crystal; symmetry; method; Sc-site bond length averaged over the 6 nearest neighbours [Å]
BiScS3; P21/m; r²SCAN; 2.599